Σ9 (114)[1-10] symmetric tilt grain boundary in rock-salt MgO / DFT-r2SCAN (remark: not checked against measurements) / reversible work of separation into plain, relaxed crystal faces 2.96 J m-2 / W_sep (perfect crystal, cleaved on the boundary planes) 5.36 J m-2
Σ9 (111)/(-1-15)[1-10] asymmetric tilt grain boundary in diamond-cubic C / DFT-r2SCAN (remark: not checked against measurements; the boundary was relaxed in a higher electronic state) / reversible work of separation into plain, relaxed crystal faces 8.85 J m-2
Σ13 (320)[001] symmetric tilt grain boundary in diamond-cubic Si / DFT-r2SCAN (remark: not checked against measurements) / reversible work of separation into plain, relaxed crystal faces 2.66 J m-2 / W_sep (perfect crystal, cleaved on the boundary planes) 3.31 J m-2
Σ9 (110)/(-7-78)[1-10] asymmetric tilt grain boundary in bcc Ta / DFT-r2SCAN (remark: not checked against measurements; may depend on the cell's size) / reversible work of separation into plain, relaxed crystal faces 4.15 J m-2